DFT results

Within r2SCAN+rVV10, Cs2CaF4 [I4/mmm] is found to have a V/N of 20.9 Å^3/atom.
SrPdS2 [P4/mbm] was studied in r²SCAN, where its V/N equals 21.2 Å^3/atom.
SnTiPb₂O₆ [I4mm, no. 107] was studied in HSE, where its V/N equals 12.9 Å^3/atom.
Within r2SCAN+rVV10, Ca2SiI6 [R-3] is found to have a V/N of 38.2 Å^3/atom.
Within r2SCAN+rVV10, Li6Ca5In4Cl20 [P-3] is found to have a V/N of 25.9 Å^3/atom.
Within r²SCAN, CeThOsIr [Amm2] is found to have a V/N of 22.4 Å^3/atom.
Within r²SCAN, TaLaRa₂O₆ [R3̄m, no. 166] is found to have a V/N of 18.1 Å^3/atom.
BeNi₂Si [Fm3̄m, no. 225] was studied in GGA-PBE, where its V/N equals 10.1 Å^3/atom.
Au₃Cs₃P₂ [R3̄m, no. 166] was studied in r2SCAN+rVV10, where its V/N equals 31.2 Å^3/atom.
Within GGA-PBE, NbV2 [Fd-3m] is found to have a V/N of 15.2 Å^3/atom.
Within r2SCAN+rVV10, CsAs₃O₅ [P2₁/c, no. 14] is found to have a V/N of 19.2 Å^3/atom.
AgYS₂ [I4₁md, no. 109] was studied in r²SCAN, where its V/N equals 22.0 Å^3/atom.